Simulation summary

compound  case  method  remark  transition-state energy referenced to the vapour-phase reactant [eV]  transition-state energy relative to that on the clean surface, both referenced to the gas phase [eV]
reaction Ru(cod)(CO)3* → Ru(CO)3* + cod* on Ru(0001) precovered with 10.1 H per nm²  1.59 nm² cell, cod: 1,5-cyclooctadiene  r2SCAN+rVV10//rev-vdW-DF2  the same calculation in rev-vdW-DF2 missed its lab check on clean surfaces' barriers; the search may have missed a lower arrangement of the layer; only an estimate, as no saddle converged  -1.40  1.17